Simulation summary

When Ge1 Rh1 Yb1 (space group Pnma, #62) is calculated with DFT-r2SCAN, the mean Bader charge (Yb) is 1.40 e, the mean Bader charge (Rh) is -0.99 e and the mean Bader charge (Ge) is -0.41 e.
We ran r²SCAN+rVV10 on NaAcTe2 (space group R-3m) and found that its mean Bader charge (Na) is 0.86 e, its mean Bader charge (Ac) is 1.91 e and its mean Bader charge (Te) is -1.39 e.
We ran DFT-r2SCAN on H7 K2 Mo1 (space group C2/c, #15) and found that its mean Bader charge (K) is 0.81 e, its mean Bader charge (Mo) is 1.42 e and its mean Bader charge (H) is -0.43 e.
When Ni4 Ru1 Zr1 (space group F-43m, #216) is calculated with DFT-r2SCAN, the mean Bader charge (Zr) is 1.70 e, the mean Bader charge (Ni) is -0.31 e and the mean Bader charge (Ru) is -0.46 e.
We ran r²SCAN+U on Ge1 Ni1 O6 Sc2 (space group R3, #146) and found that its mean Bader charge (Ni) is 1.33 e, its mean Bader charge (Sc) is 2.12 e, its mean Bader charge (Ge) is 2.51 e and its mean Bader charge (O) is -1.34 e.
We ran r²SCAN+U+rVV10 on Br6 Cs1 Mo1 (space group C2/c, #15) and found that its mean Bader charge (Cs) is 0.86 e, its mean Bader charge (Mo) is 1.81 e and its mean Bader charge (Br) is -0.44 e.
We ran DFT-r2SCAN on LaRhSn2 (space group Cmcm) and found that its mean Bader charge (La) is 1.54 e, its mean Bader charge (Rh) is -1.15 e and its mean Bader charge (Sn) is -0.19 e.
We ran r²SCAN+rVV10 on Se4 Ta1 W1 (space group Pm, #6) and found that its mean Bader charge (Ta) is 1.65 e, its mean Bader charge (W) is 1.16 e and its mean Bader charge (Se) is -0.70 e.